Simulation summary

DFT (PBEsol) run on AlGa2O7P (space group No. 8) finished: V/N = 11 Å³/atom
PET-OMat-S (machine-learned potential) run on Ca4Ga2NiPt3 (space group No. 8) finished: V/N = 21 Å³/atom